At the r²SCAN+rVV10 level, the reaction Si-O + HCl → Si-Cl + H-O of one molecule with one Si-O bond in P-doped silica glass (PSG, atomic P/Si = 1/8, Si32P4O74 supercell) (mean over 3 typical bonds) (remark: this method missed its lab check on reaction energies; the glass is a bond-switching model) shows a reaction energy (from the free gas and the empty glass, negative if favourable) of 0.70 eV.